Simulation summary

We ran r2SCAN+D3(BJ)-ATM on L12 NbRh3 and found that its density of states within about 0.4 eV of the Fermi energy is 0.574 states/eV per atom.